First-principles data

HSE06+BSE predicts that Cs2B2ZrO6 (R-3m) has an E_b (lowest direct exciton) of 1.002 eV and a BSE refractive index at 589 nm of 1.855.

r2SCAN+D3(BJ)-ATM gives SrCu2SiS4 (I-42m) (+3.6% equibiaxial strain in (001), other strain components zero) an energy relative to the unstrained structure of 27.02 meV atom⁻¹ and a mean biaxial stress (tension positive) of 5.638 GPa.